Calculated properties

According to BEEF-vdW, Sb (C2/m) (remark: doubtful) has a ν<sub>H</sub> of 0.254. In the lab, Sb (rhombohedral, R-3m) shows a Poisson's ratio of 0.33 (polycrystal, derived from measured elastic moduli).
According to DFT (PBEsol), Mn2O3 (Ia-3) has a ν<sub>H</sub> of 0.340, a polycrystalline longitudinal sound velocity of 7.414 km s⁻¹, a transverse sound velocity v<sub>t</sub> of the polycrystalline aggregate of 3.647 km s⁻¹ and an elastic-constant Debye temperature T<sub>D</sub> of 560.4 K.
According to DFT (PBEsol), Cs₂CeCl₆ (Fm3̄m, cubic) has a ν<sub>H</sub> of 0.294, a polycrystalline longitudinal sound velocity of 2.180 km s⁻¹, a transverse sound velocity v<sub>t</sub> of the polycrystalline aggregate of 1.177 km s⁻¹ and an elastic-constant Debye temperature T<sub>D</sub> of 122.3 K.
According to WC, AgCu<sub>7</sub> (Fm-3m) has a ν<sub>H</sub> of 0.344, a polycrystalline longitudinal sound velocity of 4.936 km s⁻¹, a transverse sound velocity v<sub>t</sub> of the polycrystalline aggregate of 2.409 km s⁻¹ and an elastic-constant Debye temperature T<sub>D</sub> of 351.2 K.
According to DFT (r2SCAN), ordered Si<sub>0.5</sub>Ge<sub>0.5</sub>O<sub>2</sub> (I-4) (remark: doubtful: two programs disagree under PBEsol) has a ν<sub>H</sub> of 0.148.
At the DFT-LDA level, V<sub>7</sub>Rh (Im-3m) shows a ν<sub>H</sub> of 0.400.
According to DFT (PBEsol), LiNbRuGe (F-43m) (at the lattice parameters of LiNbRuSi) has a ν<sub>H</sub> of 0.310, a polycrystalline longitudinal sound velocity of 6.293 km s⁻¹, a transverse sound velocity v<sub>t</sub> of the polycrystalline aggregate of 3.304 km s⁻¹ and an elastic-constant Debye temperature T<sub>D</sub> of 463.1 K.
According to DFT (r2SCAN), TiSb (P2<sub>1</sub>3) has a ν<sub>H</sub> of 0.275, a polycrystalline longitudinal sound velocity of 5.141 km s⁻¹, a transverse sound velocity v<sub>t</sub> of the polycrystalline aggregate of 2.866 km s⁻¹ and an elastic-constant Debye temperature T<sub>D</sub> of 352.1 K.